Computed values

HSE06 gives a substitutional Au atom adjacent to a substitutional N atom in c-Si (net magnetization 2 μB (q = 0), 1 μB (q = -1)) (remark: the spin is unsure) a mass-weighted structural difference ΔQ = (Σ mi ΔR_i²)^½ between charge states 0 and -1 of 2.45 amu^½ Å and a ΔR_max between charge states 0 and -1 of 0.13 Å. r2SCAN gives Ge on Si's site next to Si on C's site in 4H-SiC (P63mc) (on the hexagonal site of Si and the quasi-cubic site of C, net spin 1 μB at charge +1 and 0 μB at charge 0) (remark: the same atoms are lower as another defect) a mass-weighted structural difference ΔQ = (Σ mi ΔR_i²)^½ between charge states +1 and 0 of 0.63 amu^½ Å and a ΔR_max between charge states +1 and 0 of 0.04 Å.